| Formula | Symmetry | Method | Bulk elastic modulus [GPa] |
|---|---|---|---|
| PdPtRhZr | Pmmm | HSE06 | 221 |
| Ga$_3$PdLa | I4mm | PBEsol | 93 |
| GaMg$_2$La$_3$ | P-3m1 | HSE06 | 40 |
| AlRuTi$_4$N$_2$ | P-6m2 | PET-MAD-S 1.6 (machine-learned potential) | 174 |
| BaHOI | P6$_3$mc | SG4 | 27 |
| RuCo$_3$Sr$_8$ | Pm-3m | PBEsol | 20 |
| MoWTa$_2$C$_4$ | Amm2 | PET-OMat-S (machine-learned potential) | 315 |
| Ru4Ni3PdP4 | P-43m | BEEF-vdW | 207 |
| GaAlBa$_4$Te$_8$ | Pm | PET-OMat-S (machine-learned potential) | 24 |
| Li$_3$Cl$_2$At | Imm2 | PBEsol | 20 |
| Al$_2$B$_6$N$_5$P$_3$ | P3m1 | PBEsol | 210 |
| Al$_2$Ga$_3$P$_3$N$_2$ | R3m | PET-OMAD-S (machine-learned potential) | 103 |
| TaTi$_5$ | P-1 | SevenNet-l3i5 (machine-learned potential) | 112 |
| SnYMg$_2$N | P4/mmm | PET-OMat-S (machine-learned potential) | 81 |
| ZrTiNi | P4/nmm | PET-OMat-S (machine-learned potential) | 122 |
| NbSi$_4$C$_5$ | I-4 | PET-OMAD-S (machine-learned potential) | 200 |